DFT-r2SCAN gives MoAl5 (space group P6322, hexagonal) a highest phonon frequency of 420 cm-1, a mean phonon frequency of 262 cm-1, a Debye temperature of the mean phonon frequency of 502 K, a widest phonon gap of 0 cm-1, a zero point energy of 48.7 meV/atom and an isochoric specific heat at 298 K of 0.564 J/(g K).
DFT-r2SCAN predicts that calcium metastannate (space group Pnma, orthorhombic) has a highest phonon frequency of 726 cm-1, a highest longitudinal phonon frequency at gamma of 726 cm-1, a mean phonon frequency of 338 cm-1, a Debye temperature of the mean phonon frequency of 648 K, a widest phonon gap of 42 cm-1 and a zero point energy of 62.8 meV/atom.
r²SCAN+rVV10 predicts that C16H6O10Ti2 (space group I4122, tetragonal) has a highest phonon frequency of 3209 cm-1, a mean phonon frequency of 888 cm-1, a Debye temperature of the mean phonon frequency of 1703 K, a widest phonon gap of 1537 cm-1, a zero point energy of 165.1 meV/atom and an isochoric specific heat at 298 K of 0.840 J/(g K).
DFT-r2SCAN predicts that Li2PtGa (space group F-43m) has a highest phonon frequency of 445 cm-1, a mean phonon frequency of 239 cm-1, a Debye temperature of the mean phonon frequency of 459 K, a widest phonon gap of 121 cm-1, a zero point energy of 44.5 meV/atom and an isochoric specific heat at 298 K of 0.313 J/(g K).
DFT-r2SCAN predicts that ZrFe6Ge6 (space group P6/mmm) (remark: may be too low, without LO-TO splitting) has a highest phonon frequency of 323 cm-1.
DFT-r2SCAN gives Zn3Sn2O7 (space group Cmc21, orthorhombic) a highest phonon frequency of 710 cm-1, a highest longitudinal phonon frequency at gamma of 710 cm-1, a mean phonon frequency of 340 cm-1, a Debye temperature of the mean phonon frequency of 652 K, a widest phonon gap of 0 cm-1 and a zero point energy of 63.2 meV/atom.
r²SCAN+U gives SrBiFeTiO6 (space group R3, rhombohedral) a highest phonon frequency of 773 cm-1, a highest longitudinal phonon frequency at gamma of 773 cm-1, a mean phonon frequency of 315 cm-1, a Debye temperature of the mean phonon frequency of 605 K, a widest phonon gap of 67 cm-1 and a zero point energy of 58.7 meV/atom.
Experimentally, SrMoO4 (I41/a) has a Debye temperature of 252 K (scheelite, from elastic constants). DFT-r2SCAN gives tetragonal strontium molybdate(VI) a highest phonon frequency of 917 cm-1, a highest longitudinal phonon frequency at gamma of 917 cm-1, a mean phonon frequency of 359 cm-1, a Debye temperature of the mean phonon frequency of 690 K, a widest phonon gap of 376 cm-1 and a zero point energy of 66.9 meV/atom.
DFT-r2SCAN gives RbBa2BiO5 (space group Immm) a highest phonon frequency of 623 cm-1, a highest longitudinal phonon frequency at gamma of 588 cm-1, a mean phonon frequency of 229 cm-1, a Debye temperature of the mean phonon frequency of 439 K, a widest phonon gap of 29 cm-1 and a zero point energy of 42.5 meV/atom.
r²SCAN+rVV10 predicts that C2HK5N4 (space group P4/ncc) has a highest phonon frequency of 2077 cm-1, a highest longitudinal phonon frequency at gamma of 2077 cm-1, a mean phonon frequency of 413 cm-1, a Debye temperature of the mean phonon frequency of 792 K, a widest phonon gap of 723 cm-1 and a zero point energy of 76.8 meV/atom.
DFT-r2SCAN predicts that FeB4 (space group Pnnm) has a highest phonon frequency of 949 cm-1, a mean phonon frequency of 549 cm-1, a Debye temperature of the mean phonon frequency of 1053 K, a widest phonon gap of 136 cm-1, a zero point energy of 102.0 meV/atom and an isochoric specific heat at 298 K of 0.733 J/(g K).
DFT-r2SCAN predicts that CoAuS2 (space group R-3m) has a highest phonon frequency of 439 cm-1, a mean phonon frequency of 255 cm-1, a Debye temperature of the mean phonon frequency of 489 K, a widest phonon gap of 0 cm-1, a zero point energy of 47.4 meV/atom and an isochoric specific heat at 298 K of 0.268 J/(g K).